NV⁻ in diamond with side Si at (+1, +1, +0.5)% strain; r2SCAN energies of spin-polarised determinants; zero-spin state above the triplet 0.16 eV